Calculated properties

| formula | space group | case | theory | remark | electron affinity [eV] |
|---|---|---|---|---|---|
| Na3LaCl6 | R-3 | (11-20) surface, 14.0 Å film | r2SCAN+D3(BJ) | - | 3.0 |
| ordered In0.5Al0.5P0.5Sb0.5 | Cc | (010) facet, 8.5 Å film | PBEsol+D3(BJ) | - | 3.9 |
| ordered In0.8Al0.2P0.2Sb0.8 | Imm2 | (100) facet, 6.7 Å film | HISS | doubtful: this k-mesh is coarse for a metal | 4.4 |
| ScInZnSe3 | P2_1/m | (010) facet, 7.7 Å film | HSE06 | - | 3.2 |
| GeSi2 | I4_1/amd | (110) facet, 9.6 Å film, hydrogen-capped | HISS | - | 3.4 |
| AlSe | - | two-dimensional crystal | revTPSS | - | 3.2 |
| Pb4GeTe5 | I4 | (110) surface, 7.1 Å film | HSE06 | - | 3.3 |
| Sr2Sb2Te | I4/mmm | (100) facet, 8.6 Å film | HSE06 | - | 3.7 |
| NaFeO6I | P312 | (11-20) surface, 5.0 Å film | PBEsol+U | - | 5.4 |
| ordered InP0.4As0.6 | I-4m2 | (100) facet, 8.5 Å film | HSE06 | - | 3.8 |
| La2CoRhO6 | R-3 | (11-20) facet, 8.4 Å film | HSE06 | doubtful | 4.4 |
| Sc2InAlN4 | P4mm | (110) surface, 11.1 Å film | rev-vdW-DF2 | - | 3.4 |
| Pb3S2Se | Immm | (100) facet, 4.2 Å film | HSE06 | - | 2.9 |
| IrAsTe | P2_1/c | (001) facet, 9.3 Å film | TM | - | 4.6 |
| SiTe2 | P2_1/c | two-dimensional crystal, 1 layer | HSE06+D3 | - | 3.4 |
| wurtzite MgS | - | (11-20) facet, 18.1 Å film | r2SCAN+D4 | - | 2.7 |
| AlSiP3 | Pnma | (100) facet, 8.8 Å film | HSEsol | doubtful: the cells may differ in a second way, such as a distortion that only some of them made, so their differences needn't come from the stated change | 4.2 |
| In3Al2N3P2 | Cm | (010) surface, 3.6 Å film | HSEsol | - | 3.4 |
| Sc2CS | P6_3/mmc | (11-20) facet, 8.5 Å film | r2SCAN+rVV10 | - | 3.7 |
| Sc6TeO12 | R-3 | (11-20) facet, 9.2 Å film | HSE06 | - | 1.5 |
| YbF3 | - | (010)-cut slab, about 10 Å thick | HSE06 | 4f levels left out | 1.7 |
| scheelite LiYF4 | - | (001) facet, 5.3 Å film | vdW-DF-cx | - | 1.5 |
| Ga4AlN3P2 | C2 | (100) facet, 15.4 Å film | PBEsol+D3 | - | 4.8 |
| HgZn2S3 | P3m1 | (11-20) facet, 3.9 Å film | HISS | - | 3.4 |